Simulation summary

formula  system  functional  remark  segregation energy from a substitutional site in bulk Al3Sc (negative if bound) [eV]
Σ5 (210)[001] symmetric tilt CSL boundary in L1₂ Al$_3$Sc with Al substituted by Co  substituting for Al 2.9 Å from the boundary plane, one solute atom per 1.12 nm²  r²SCAN  not checked against measurements  -0.19